First-principles data

We ran DD-PBE0 on HSE06 geometries on a Sb dopant on a Hf site (SbHf) in zircon-type HfSiO4 (charge -2, spin 1/2, about D2d symmetry, nucleus: Hf with 8 O at 2.03 to 2.39 Å, 3.64 Å from the atom with the most spin, mean of 4 alike) (remark: this charge is never the stable one; the isotropic part lacks core polarization) and found that its ¹⁷⁷Hf Fermi contact hyperfine interaction is -4.09 MHz and its dipolar ¹⁷⁷Hf hyperfine coupling constant T (A∥ = a_iso + 2T) is -0.63 MHz. We ran HSE06-D3(BJ) on r2SCAN+rVV10 geometries on one N2 molecule on free-standing monolayer 1H-MoS2 with a vacancy of one Mo and three of its S neighbours (cut from the upper face) (chemisorbed) (remark: the defect has reconstructed, with an atom moved to another site; one such state, which may not be the lowest) and found that its computed Eg at Γ (77-atom periodic sheet) is 1.36 eV. When CF4 adsorbed on Rh(100) is calculated with detailed balance with unit sticking on r2SCAN+rVV10//rev-vdW-DF2 (remark: the same calculation in rev-vdW-DF2 missed its lab check on binding energies), the log10 of the desorption rate constant in s⁻¹ at 200 °C is 12.5, the log10 of the desorption rate constant in s⁻¹ at 300 °C is 12.8 and the log10 of the desorption rate constant in s⁻¹ at 400 °C is 12.9. When an O atom (bonded to 3 Ga; 3.39 Å from the defect) at an O vacancy holding one H (charge +1; as H on metal; the missing O was bonded to 1 In and 2 Ga; nearest metals Ga at 1.7 Å, In at 2.2 Å, Ga at 2.8 Å, Ga at 3.0 Å and Ga at 3.3 Å) in amorphous In-Ga oxide (In:Ga = 1:5) is calculated with HSE06 on r2SCAN geometries (remark: such values missed their lab check; a learned potential made the glass; includes a lasting rearrangement of the glass), the oxygen-17 quadrupolar coupling C_Q is 5.86 MHz.